Computed values

According to r2SCAN+rVV10, from the Fermi surface, Nb₂MoAsTe₃ in P2₁/m, No. 11 has a ⟨ħω_p⟩ of 1.87 eV. At the r2SCAN+rVV10 level, Ta₃Te₂ in P4/nmm, No. 129 shows a volume of 22.5 A^3/atom. According to r²SCAN, tungsten(V) oxytrichloride (WOCl₃) in Imm2, No. 44 (without spin polarization) has a formation energy per atom of -1.44 eV atom⁻¹. As measured, WOCl3 (phase not stated) has a formation enthalpy of -694.1 kJ/mol (single crystal). At the GGA-PBEsol level, rubidium tantalate (RbTaO₃) in R3m, No. 160 shows a formation energy per atom of -2.66 eV atom⁻¹. According to r2SCAN+rVV10, CsInSb in P4/nmm, No. 129 has a formation energy per atom of -0.48 eV atom⁻¹. At the r2SCAN+rVV10 level, MgZr2N2I4 in C2/m shows a volume of 26.4 A^3/atom. At the r²SCAN level, MoTc₂PH₂ in P6̄m2, No. 187 shows a magnetization M of 0.00 μB per atom. At the r²SCAN level, Li₂LaSbS₄ in C2, No. 5 shows a density ρ of 3.71 g/cm3, a decomposition energy (negative if stable) of 30 meV per atom and an E_coh per atom of 4.11 eV atom⁻¹.